Ca3Al2O6 in R3c, temperature: 300 | r2SCAN meta-GGA | phonon thermal conductivity κ_ph in the direction where it is highest, from the Boltzmann equation with r2SCAN at 300 K 1.63 W/(m K) | isotopically pure average lattice thermal conductivity at 300 K (r2SCAN, BTE) 1.60 W/(m K) | four-phonon scattering fraction for heat-carrying modes at 300 K from the Boltzmann transport equation with r2SCAN 17.5 % | phonon mean-free-path at a normalised accumulated thermal conductivity of 0.5 at 300 K (Peierls–Boltzmann equation, r²SCAN) 9.1 nm | lattice thermal conductivity along the a axis at 300 K from the Boltzmann transport equation with r2SCAN 1.59 W/(m K) | b-axis lattice thermal conductivity at 300 K from the Boltzmann transport equation with r2SCAN 1.59 W/(m K)
Y3C2 in P-3m1 | rev-vdW-DF2 | magnetic moment per atom 0.0 Bohr magnetons per atom
Sc5Se4S in R-3m, (10-17) surface | r2SCAN meta-GGA | surface energy per unit area 0.6 J/m^2
Hg2InBi5 in Cm, (11-1) surface | r2SCAN+rVV10 (remark: perhaps lowered by a distortion) | surface energy per unit area 0.4 J/m^2
PtSnSe in P213 | HSE06 hybrid DFT | minimum direct CB1–CB2 splitting near the CBM (HSE06, up to 5 eV) 0.00 eV
AlSiP in R3m, plane: (1 0 1), donors: 5, acceptors: 5, bias: 2, permittivity: 27.4 | Kwant, on bands from HSE06 with spin-orbit coupling (remark: or less, for an indirect gap, without phonons, with a chosen permittivity of 27.4) | peak tunnelling current density under forward bias -6 log₁₀ of A/cm²
MgCdZn2Te4 in I-4, temperature: 300, bands: hse06, carriers: electrons, doping: 19 | perturbation theory (r2SCAN) | ε_∞ (AMSET input) 6.9
orthorhombic GeS in Pnma | r2SCAN+D4 | calculated band-gap energy 1.3 eV [measured: band gap 1.77 eV (B16)]
(001) CdIn2SiAs4 surface in I-42m | r2SCAN+rVV10 | surface energy per unit area 0.9 J/m^2
(112) stannite-type Cu2CoSnS4 surface | r2SCAN meta-GGA (remark: may be polar) | surface energy per unit area 0.6 J/m^2
Ba2CuGeSi2 in Imm2 | r2SCAN+rVV10 | ρ_calc 5.10 g/cm3 | decomposition energy ΔE_d (compound minus competing phases) 48 meV per atom | cohesive energy 4.21 eV per atom | electronic density of states at the Fermi level N(E_F) 0.51 per eV per atom
(111) YMoN2 surface in Pnma | r2SCAN meta-GGA | work function 3.4 eV
(001) theta-Fe4Al13 surface in C2/m | r2SCAN meta-GGA | surface energy per unit area 1.6 J/m^2
Pd(HF2)F4 in C2/c | HSE06 hybrid DFT | calculated smallest direct band-gap energy E_g,dir 1.85 eV
MgHg4Te5 in I-4 | r2SCAN meta-GGA | formation energy per atom -0.4 eV per atom
BaCu8Mg2V6O26 in Pm | r2SCAN+U with independent particles and r2SCAN+U's gap, where absorption reaches 1 per μm (remark: 0.42 eV above the gap) | threshold energy hν for an absorption coefficient of 1 per micron 1.25 eV